Computed values

Within r²SCAN+rVV10, the (110) surface of Fe5Co2Pt2Ni (P4mm) (7.6 Å film) is found to have a calculated band gap of 0.0 eV.